regular Si-Si bond with added H and Cl near the interface of nitrided SiO2 on Si(001), in the silicon, 1.2 Å away from interface 1
functional: r²SCAN
remark: one site in one model; not checked against measurements
binding energy of H and Cl relative to the free atoms (positive = bound), charge 0 in initial and final configurations: 4.72 eV
binding energy (positive if bound) relative to a free H atom and a free Cl atom (Fermi level at the VBM of Si): 4.72 eV
binding energy (positive if bound) relative to a free H atom and a free Cl atom (Fermi level at mid-gap of Si): 4.72 eV
binding energy (positive if bound) relative to a free H atom and a free Cl atom (Fermi level at the CBM of Si): 4.72 eV